With r2SCAN+rVV10, we obtain for I4/mmm Nd2O2Te(103)/P21/m HfS3(001) a work of separation of 0.397 J m⁻², a shortest interatomic distance across the interface of 2.93 Å and an interface dipole (ID) of -0.286 eV.
Calculations on Pnma GeS(100)/Fm-3m Tl2PtCl6(100) with r2SCAN+rVV10 yield a work of separation of 0.222 J m⁻², a shortest interatomic distance across the interface of 3.11 Å and an interface dipole (ID) of -0.228 eV.
Calculations on Al2NbTi3C2 in P3m1, No. 156 with r²SCAN yield a work of adhesion at the interface with Ru(0001) calculated with the r2SCAN functional of 5.01 J m⁻² and an adhesion-to-cohesion ratio for contact with ruthenium (0001) at the r²SCAN level of 0.89.
Calculations on Fm-3m NbN(100) on P-4m2 AlGaAs2(112) [zincblende (110)] with r2SCAN+rVV10 with HSE06 band edges (remark: this method failed a lab check: a barrier's change between two metals on one substrate) yield a Φ_Bn of 1.10 eV and a Φ_Bp of 0.653 eV.